Simulation summary

* oxygen interstitial close to the amorphous SiO2/amorphous InGaZnO4 interface, 1.8 Å from interface 1 in a-SiO2, bonded to 2 Si for q = +2 and to 2 Si for q = -2: DFT-r2SCAN (remark: one site in one model; includes a wider rearrangement of the stack; the defect moves or rebonds away from this site; not converged with the cell's size; an unsure charge correction; its depth differs with its charge; the same calculation in HSE06 missed its lab check) thermodynamic transition level ε(+2/0) relative to the valence band maximum of amorphous InGaZnO4 0.23 eV
* V_O with added S near the a-Al2O3/a-InGaZnO4 interface, 0.7 Å into the a-InGaZnO4 from interface 2: DFT-HSE06 (remark: one site in one model; a metastable level; the glass itself may hold the carrier; the passivant doesn't stay bonded at the defect; includes a wider rearrangement of the stack; an unsure charge correction; its depth differs with its charge; this method missed its lab check) thermodynamic transition level ε(+5/+4) relative to the valence band maximum of amorphous InGaZnO4 1.75 eV